Computed values

With r²SCAN+SOC, we obtain for a Sn_Sb center (4-fold site) in Y2Ni4GeSb3 (space group P-4m2) (1 in 12) a DOS within ~0.4 eV of E_F of 0.461 states/eV per atom. Calculations on a Pb_Sn center in RuCuSn4 (space group Fmmm) (1 in 16) with DFT-LDA yield a DOS within ~0.4 eV of E_F of 0.394 states/eV per atom. Calculations on a neutral Ne_i center in La2HfZrPt2 (space group C2/c) (24-atom cell) with HSE yield a DOS within ~0.4 eV of E_F of 0.677 states/eV per atom. With HSE, we obtain for a Cu_Ni center in B20 nickel monosilicide (space group P2_13) (1 in 16) (remark: doubtful: the average over energy may be far from the value at the Fermi level itself, and can even change the other way) a DOS within ~0.4 eV of E_F of 0.264 states/eV per atom. Calculations on an As_C center (site 2 of 7) in Sn2Si6C7Ge (space group Cm) (1 in 14) with HSE (remark: doubtful: the cell isn't fully relaxed) yield a DOS within ~0.4 eV of E_F of 0.089 states/eV per atom. With optB88-vdW, we obtain for a Ba_Ta center in tantalum diboride (space group P-3m1) (1 in 18) a DOS within ~0.4 eV of E_F of 0.305 states/eV per atom. With HSE, we obtain for PdCu7 (space group Fm-3m) a DOS within ~0.4 eV of E_F of 0.181 states/eV per atom. With GGA-PBEsol, we obtain for a neutral V_Ni center in Ta5Ni4P4 (space group P-1) (26-atom cell) a DOS within ~0.4 eV of E_F of 0.397 states/eV per atom. With r²SCAN, we obtain for BaMgAgGe2 (space group I-4m2) a DOS within ~0.4 eV of E_F of 0.262 states/eV per atom. Calculations on a Sb_Te center (next to 2 Pt and 1 Sn) in SnPtS2Te2 (space group Imm2) (1 in 8) with GGA-PBEsol yield a DOS within ~0.4 eV of E_F of 0.292 states/eV per atom. With r²SCAN+SOC, we obtain for a Sb_Bi center in Pt2Bi3Te (space group P-3) (1 in 18) a DOS within ~0.4 eV of E_F of 0.458 states/eV per atom. With r²SCAN+SOC, we obtain for BaAuZn2Si (space group I4mm) a DOS within ~0.4 eV of E_F of 0.359 states/eV per atom.